Computed values

Formula  Case  Method  Remark  Result
amorphous Si3N4 with 4.3 F and 4.3 NH per nm²  etch step (*N)2SiF2 + H2O(g) → (*N)SiF2(OH) + *NH (H2O breaking the Si-N back bond; once the site has reacted with 1 HF), 1.16 nm² cell, Si site starting with 1.58 and 1.58 Å bonds to F and 1.73 and 1.74 Å bonds to N  RPBE//r2SCAN+rVV10  r2SCAN+rVV10 missed its lab check on barriers; its edge-sharing tetrahedra may be unusually reactive; one patch of a glass that a learned potential made; one site of one small amorphous model; the surface is metastable, as it has a lower form  activation barrier (from the adsorbed state) 1.53 eV; transition-state energy (relative to the separated reactants) 1.38 eV; reverse barrier 1.64 eV
Si(111) with every top Si atom bearing a single H  etch step (*Si)2SiCl2 + HCl(g) → (*Si)SiCl3 + *SiH (HCl breaking the Si-Si back bond; once the site has reacted with 1 HCl), 1.15 nm² surface cell  rev-vdW-DF2//r2SCAN+rVV10  r2SCAN+rVV10 missed its lab check on barriers  activation barrier (from the adsorbed state) 1.63 eV; transition-state energy (relative to the separated reactants) 1.42 eV; reverse barrier 1.80 eV
bare C54-TiSi2(001) slab  reaction Mo(NtBu)2(NMe2)2 → Mo(NtBu)(NMe2)2* + NtBu* (Mo(NtBu)2(NMe2)2 = bis(tert-butylimido)bis(dimethylamido)molybdenum), 1.57 nm² supercell  optB88-vdW//r2SCAN+rVV10  r2SCAN+rVV10 missed its lab check on barriers; a lower path may exist; includes a rearrangement of the surface; other bonds change too; the adsorbed molecule has a nearly broken bond; the slab has a lower form  activation barrier (from the adsorbed state) 0.28 eV
amorphous SiO2 with an OH coverage of 4.1 nm⁻²  etch step (*O)3SiF + H(g) → (*O)2SiF• + *OH (H• breaking the Si-O back bond, from the O side), four-coordinate silicon site, initial bond distances 1.58 Å to fluorine and 1.60, 1.61 and 1.63 Å to oxygen, 1.45 nm² cell  ωB97M-V//r2SCAN+rVV10 with a CCSD(T) cluster correction  this method missed its lab check on barriers; one patch of a glass that a learned potential made; one site of one small amorphous model; semilocal DFT tends to lower or remove radicals' barriers; the reference surface relaxed to a lower form; the surface is metastable, as it has a lower form  activation barrier (from the adsorbed state) 1.82 eV; transition-state energy (relative to the separated reactants) 1.82 eV; reverse barrier 1.92 eV; overall barrier (largest rise from any state to a later one) 1.82 eV
clean germanium (001) surface with a 2×1 reconstruction  reaction SiH3Cl(g) → SiH2Cl* + H* (dissociative adsorption) at neighbouring atoms of two dimers in one row (bare Ge and bare Ge), 2.56 nm² surface cell  RPBE//r2SCAN+rVV10  r2SCAN+rVV10 missed its lab check on barriers  activation barrier (from the adsorbed state) 0.36 eV; transition-state energy (relative to the separated reactants) 0.61 eV; reverse barrier 1.20 eV; overall barrier (largest rise from any state to a later one) 0.61 eV
Si0.5Ge0.5(100)-2×1 capped with one Cl per dimer atom  etch step Cl2(g) → Cl (held as an anion, near the surface but with no covalent bond to it) + Cl (on the site's own Si and its neighbour Ge), with the surface's Si-Ge (the named bond) parted (the first reaction of Cl2 near the Si-Ge dimer bond of (*Ge)(*GeCl)(*Si)SiCl), 1.22 nm² surface cell  HSE06-D3(BJ)//r2SCAN+rVV10 with a ωB97M-V cluster correction  r2SCAN+rVV10 missed its lab check on barriers; another bond may react more easily; one random arrangement of the alloy  activation barrier (from the adsorbed state) 0.93 eV; transition-state energy (relative to the separated reactants) 0.75 eV; reverse barrier 0.54 eV; overall barrier (largest rise from any state to a later one) 0.93 eV
amorphous Al2O3 with 7.2 OH per nm²  reaction GaMe3 → GaMe2* + Me* (GaMe3 = trimethylgallium), 1.11 nm² cell  ωB97M-V//r2SCAN+rVV10  r2SCAN+rVV10 missed its lab check on barriers; includes a surface proton's move; one patch of a glass that a learned potential made; other bonds change too; the slab has a lower form  activation barrier (from the adsorbed state) 1.70 eV